{"formula": "cubic Ga7 Pt3", "sg": "Im-3m", "case": "neutral V_Pt, 40-atom cell, Pt-rich", "xc": "PET-OMAD-S (machine-learned potential)", "formation energy [eV]": 2.4}
{"formula": "vacancy-ordered double perovskite Cs2SnBr6", "case": "neutral V_Cs, 36-atom cell, from the pure elements", "xc": "PBE", "remark": "doubtful: it includes the strain energy of another functional's geometry", "formation energy [eV]": 4.9}
{"formula": "monoclinic As2 W1", "sg": "C2/m", "case": "neutral V_W, 36-atom cell, As-rich", "xc": "AM05", "remark": "doubtful: it includes the strain energy of another functional's geometry", "formation energy [eV]": 0.7}
{"formula": "tetragonal AgInSe2", "case": "neutral Se_Ag, 32-atom cell, from the pure elements", "xc": "LDA", "remark": "doubtful: it includes the strain energy of another functional's geometry", "formation energy [eV]": 1.6}
{"formula": "tetragonal Ge2 Si4 W3", "sg": "I4/mmm", "case": "neutral V_Si (next to 4 Ge, 1 Si and 5 W), 36-atom cell, from the pure elements", "xc": "PET-OMat-S (machine-learned potential)", "formation energy [eV]": 1.4}
{"formula": "Sn2GeSi5", "sg": "R3m", "case": "neutral Sn-on-Ge antisite, 32-atom cell, from the pure elements", "xc": "PBEsol", "formation energy [eV]": 0.3}
{"formula": "trirutile MgTa2O6", "case": "neutral V_O (site 1 of 2), 36-atom cell, from the pure elements", "xc": "SevenNet-0 (machine-learned potential)", "formation energy [eV]": 5.8}
{"formula": "rhombohedral Mg1 O2 Zn1", "sg": "R-3m", "case": "neutral V_Zn, under -1.5% of biaxial strain in the (0001) plane ({111} on the underlying cubic axes), 28-atom cell, from the pure elements", "xc": "PBEsol", "formation energy [eV]": 4.9}
{"formula": "hexagonal Mo1 S4 W1", "sg": "P-6m2", "case": "neutral V_S (next to 3 Mo), 24-atom cell, from the pure elements", "xc": "rev-vdW-DF2", "remark": "doubtful: it includes the strain energy of another functional's geometry", "formation energy [eV]": 3.1}
{"formula": "rhombohedral As1 Ga2 P1", "sg": "R3m", "case": "neutral As_i, 32-atom cell, from the pure elements", "xc": "WC", "remark": "doubtful: it includes the strain energy of another functional's geometry", "formation energy [eV]": 4.0}
{"formula": "tetragonal O6 Sr2 Ti1 Zr1", "sg": "I4/m", "case": "neutral V_O (6-fold site), 30-atom cell, from the pure elements", "xc": "PBE", "formation energy [eV]": 6.0}
{"formula": "orthorhombic Al3 Ti1", "sg": "Cmmm", "case": "neutral Al_Ti, 36-atom cell, Ti-rich", "xc": "r2SCAN", "formation energy [eV]": 1.5}
{"formula": "orthorhombic Br2 O11 Te6", "sg": "Cmcm", "case": "neutral O_i, 38-atom cell, from the pure elements", "xc": "PBE+D3(BJ)", "formation energy [eV]": 2.1}
{"formula": "AlB2-type TaB2", "case": "neutral H_i, 24-atom cell, Ta-rich", "xc": "MACE-MPA-0 (machine-learned potential)", "formation energy [eV]": 1.4}
{"formula": "Bi2SbTe3", "sg": "P3m1", "case": "neutral Sb vacancy (6-fold site), 36-atom cell, from the pure elements", "xc": "PBE+D3(BJ)", "formation energy [eV]": 1.7}
{"formula": "NbW2MoSe8", "sg": "Pmm2", "case": "neutral Nb interstitial, 24-atom cell, from the pure elements", "xc": "PET-OMat-S (machine-learned potential)", "remark": "doubtful: it includes the strain energy of another functional's geometry", "formation energy [eV]": 3.2}